ωB97M-V//ωB97X-D3(BJ) gives the gas-phase dissociative ionization e⁻ + IrCp(CO)(NMe3) → IrCp(NMe3)⁺ (rearranged) + CO + 2 e⁻ (remark: not checked against measurements) a reaction threshold energy from thermochemistry at 0 K of 7.99 eV.
r2SCAN with HSE06 band edges predicts that interstitial B in HfSiO4 (I41/amd) (with the pure elements as reservoirs) (remark: a lower state may be missing; an unsure finite-size correction; not checked against measurements) has a formation energy ΔEf with the Fermi level at the center of the bandgap of 2.81 eV and a thermodynamically stable charge state at EF = E_VBM + Eg/2 of 3 e.
CCSD(T)//ωB97X-D3(BJ) predicts that gaseous Y(OH)2 (name: dihydroxoyttrium) (remark: not checked against measurements) has a VIE of 5.76 eV, an AIE of 5.71 eV, a vertical electron affinity EA_v of 0.84 eV, an adiabatic EA of 0.91 eV and a vertical detachment energy of the anion of 0.91 eV.
r2SCAN gives a vacant palladium site in Al3 Pd2 (P3̄m1) (remark: this method missed its lab check on diffusion in compounds; a lower path may exist) a migration barrier along c of 2.44 eV and a defect formation energy plus migration barrier along the c axis, stoichiometric crystal at 300 °C of 3.51 eV.
r2SCAN gives an interstitial H2 molecule in amorphous In-Ga-Zn oxide (In:Ga:Zn = 1:2:1) (mean over sites beside voids) (remark: a learned potential made the glass; not checked against measurements) a lowest single-step barrier for H₂ → M–H + OH (q = 0) of 0.54 eV and a minimum activation energy for a single H₂ diffusion jump in the 0 charge state of 0.96 eV.
r2SCAN+rVV10//rev-vdW-DF2 gives CCCHCHC(C)CC on Ru(101̄5) (remark: the same calculation in rev-vdW-DF2 missed its lab check) a formation energy referenced to gas-phase CH₄ and H₂ of 9.31 eV.
PBEsol gives Sc on Ta's site in rock-salt TaC (Fm-3m) (remark: not checked against measurements) a formation energy change ΔE_form for a -1.5% hydrostatic change in cell volume of 33 meV, a formation energy change ΔE_form for a +1.5% hydrostatic change in cell volume of -37 meV, a formation energy relative to the unstrained crystal at -2% biaxial strain in the (001) plane of 51 meV, a formation energy relative to the unstrained crystal at +2% biaxial strain in the (001) plane of -94 meV, a ΔE^f (σ ∥ [100], ε = -1%) of 14 meV and a ΔE^f (σ ∥ [100], ε = +1%) of -21 meV.
RPBE//r2SCAN+rVV10 predicts that the reaction Ga* + F* + Sn(acac)2(g) → Ga(acac)* + SnF(acac)(g) at a top Ga atom (originally bonded to 6 F) on sixfold-coordinated site on GaF₃(011̄2) (in-plane supercell area: 2.01 nm2) (remark: not checked against measurements) has a ΔE_uptake of the ligand of -0.74 eV.
r2SCAN+rVV10 gives a free-standing (-101) film of 8 cation layers cut from monoclinic (P21/c) HfO2 (with 5 H2O taken up on each face per 35 Å² cell) (remark: not checked against measurements; some molecules are loosely bound and turn easily; sensitive to the arrangement of H) a mean Bader charge of H2O bound to no cations (at the face with the higher vacuum level) of 0.00 e, a mean bond distance of H₂O attached to 1 cation on the side with the higher vacuum level of 2.28 angstrom and a mean Bader charge on H₂O coordinated to 1 cation on the higher-vacuum-level side of 0.02 e.
transition-state theory on ωB97M-V//r2SCAN+rVV10 gives the reaction O-H* + MoO2Br2 → O-MoO2Br* + HBr at a full inhibitor layer of (dimethylamino)trimethylsilane (bound by SiMe3(NMe2) + H* → SiC3H9* + C2H7N; 2.7 per nm²), less one molecule per cell, on amorphous Al₂O₃ surface with an OH density of 7.2 nm⁻² (surface cell area 1.11 nm², p = 10 Pa) (remark: not checked against measurements; one patch of a glass that a learned potential made; the slab has a lower form; with estimated vibrations) an Arrhenius Ea of the reaction from the adsorbed state at 400 °C of 0.76 eV, a log10 of the surface reaction rate constant relative to the adsorbed state, k in s⁻¹, T = 400 °C of 7.5, a log10 of the back-reaction rate constant in s⁻¹ at 400 °C of 11.4, a kB T² d ln k_des/dT for the gaseous product at 400 °C of 0.35 eV, a decadic logarithm of the rate constant for release of the gaseous product from the surface in s⁻¹ at 400 °C of 12.2 and a log10 γ (γ = reaction probability per collision) at 400 °C of -0.1.
PBEsol gives rutile-structured TiO₂ with 1 lanthanum substituted for titanium and 1 interstitially incorporated hydrogen per 8 formula units (stress-free P1 structure, lowest-energy arrangement identified) (remark: not checked against measurements; the rutile cell is partly reconstructed) a frequency of the lowest optical mode at Γ in the 25-atom cell without LO-TO splitting of 86 cm^-1 and an ω_max(Γ) (optical modes, 25-atom cell, no LO-TO splitting) of 3541 cm^-1.
HSE06 on r2SCAN geometries gives As on Si's site at the Lomer edge dislocation in Si (elemental silicon) (Fd3̄m) (Burgers vector 1/2⟨110⟩, line along ⟨110⟩, glide plane (001), core structure: 5/7 ring, one defect per 15.4 Å of line) (remark: the same calculation in r2SCAN missed its lab check; the crystal between the cell's cores is strongly sheared) a segregation energy to the dislocation for charge state +1, sign chosen so that positive means attraction of 0.33 eV.
r2SCAN predicts that the jump of one solute Ir atom into a neighboring Mo vacancy in Mo (molybdenum) (Im3̄m) (d = 2.73 Å, Δ(x, y, z) = (0.5, 0.5, 0.5) in fractional coordinates) (remark: not checked against measurements) has an activation barrier for the jump of 1.16 eV.
ωB97M-V//PBE0-D3(BJ) predicts that the gas-phase reaction BiMe2(NEt2) → BiMe2 + NEt2 (remark: not checked against measurements) has a reaction enthalpy for bond cleavage at 298 K of 170.1 kJ mol⁻¹, a Gibbs free energy of reaction at 298 K and 1 bar of 113 kJ mol⁻¹, a Gibbs free energy of reaction at 500 K and 1 bar of 75 kJ mol⁻¹ and a Gibbs free energy of reaction at 700 K and 1 bar of 37 kJ mol⁻¹.
PBEsol predicts that wurtzite ZnO with Li on 4.17% of the cation sites and Sc on 4.17% of the cation sites (stress-free, one quasi-random Zn44Li2Sc2O48 cell, single domain) (remark: the same calculation in r2SCAN+rVV10 missed its lab check) has a d33 of 13.6 pm/V, a d31 of -6.6 pm/V, a d15 of -13.3 pm/V and a film piezoelectric modulus d33,f under substrate clamping, along c of 6.61 pm/V.
rev-vdW-DF2 predicts that Ta(HN(CH3)2)N adsorbed on N-terminated ε-TaN(10-11) has a minimum bond length from adsorbed-species tantalum to surface nitrogen of 2.18 angstrom, a shortest Ta-Ta bond length at the adsorbate/surface interface of 2.67 angstrom, a minimum bond length from adsorbed-species nitrogen to surface tantalum of 2.06 angstrom, a r_max(Ta–N), adsorbate-internal bonds of 2.27 angstrom and an adsorbate C–N bond length of 1.48 angstrom.
RPBE predicts that Al substituting for Ni at the Σ11 (113)[1-10] symmetric tilt grain boundary in fluorite NiSi2 (one solute atom per 0.72 nm²) (remark: not checked against measurements) has a ΔW_sep per solute atom (Rice-Wang), solute at the most stable site of either fracture surface, negative for embrittlement of -1.12 eV.
harmonic transition-state theory on optB88-vdW//rev-vdW-DF2 gives RhF* → Rh* + F* on B-precovered Rh(111) (23.8 B/nm²) (periodic surface cell of 1.01 square nanometres) (remark: the same calculation in rev-vdW-DF2 missed its lab check on clean surfaces' barriers; the surface itself rearranges; the layer rearranges into a lower form than its reference; an adsorbed state may be short-lived; the layer has a lower arrangement that the search missed; the saddle has no imaginary mode on a rigid slab; counts from the reactant's rearranged layer) a log10 of the site-normalized backward rate constant in s⁻¹ at unit coverages, 300 °C of -1.6.
ωB97M-V//PBE0-D3(BJ) gives gaseous Ga(EtCp) a spin multiplicity of the lowest-energy spin state of 1.
r2SCAN predicts that Ga replacing In, plus added H, near the interface of an amorphous HfO₂ layer on amorphous In₂O₃ (3.1 Å deep in a-In₂O₃, measured from interface 1) (remark: one site in one model; this method missed its lab check) has an O-H bond length, charge state +3 of 0.985 angstrom, a harmonic O-H stretching-mode wavenumber (q = +3) of 3369 cm^-1, an anharmonically corrected O-H stretching frequency, q = +3 of 3094 cm^-1, a harmonic O–D stretching frequency, charge state +3 of 2453 cm^-1 and an anharmonic O-D LVM wavenumber, q = +3 of 2308 cm^-1.
r2SCAN gives bulk InAs (F-43m) in which Ga substitutes for 6.25% of the In (N_Ga = 1.1×10²¹ cm⁻³) (ordered doping with neutral centers, lattice parameters constrained to undoped r2SCAN+rVV10 values, excluding spin-orbit coupling) (remark: not checked against measurements) a ratio of free-carrier concentration in the host bands to dopant concentration of 0.00.
rev-vdW-DF2 predicts that the MoO₂Cl₂ adsorbate on a tetragonal MoSi₂(112) slab with Si termination and a pre-existing Cl adlayer of 4.8 atoms nm⁻² (periodic surface cell of 1.24 square nanometres) (remark: this method missed its lab check on clean surfaces; the surface itself rearranges; the layer rearranges into a higher form than its reference, and a lower one may exist; an adsorbed state may be short-lived) has a weakening of adsorption relative to the clean surface (positive if weaker) of 1.58 eV.
r2SCAN gives a Zn atom (bonded to 4 O; to 5 O without the defect; 2.66 Å from the defect) at an O vacancy holding one H (charge -1; as H on metal; the missing O was bonded to 2 In and 2 Zn; nearest metals In at 1.3 Å, In at 1.7 Å, In at 2.8 Å, Zn at 3.8 Å and Ga at 3.8 Å) in amorphous In-Ga-Zn oxide (In:Ga:Zn = 3:1:2) (remark: such values missed their lab check; a learned potential made the glass; metals trap two of the electrons, and in HSE06 such forms are almost never as stable as charge +1) a zinc-67 quadrupolar coupling C_Q of -14.5 MHz and an asymmetry parameter of the nuclear quadrupole interaction of 0.26.
ωB97M-V//ωB97X-D3(BJ) predicts that the gas-phase dissociation TaCl4(OPh) → TaCl3(OPh) + Cl (remark: not checked against measurements) has a bond cleavage energy at 0 K of 3.80 eV.